Calculations on titanium(III) nitride (space group Fm-3m, #225) (sheared along [001] on (110), cell otherwise free to relax) with r²SCAN (remark: past the first instability in r2SCAN) yield a distance between the Ti-N neighbours that the load stretches most (at 31.5% shear strain) of 2.184 Å, a distance between the Ti-N neighbours that the load stretches most (at 35% shear strain) of 2.209 Å, a distance between the Ti-N neighbours that the load stretches most (at 38.5% shear strain) of 2.248 Å, a distance between the Ti-N neighbours that the load stretches most (at 42% shear strain) of 2.310 Å and a distance between the Ti-N neighbours that the load stretches most (at 45.5% shear strain) of 2.363 Å.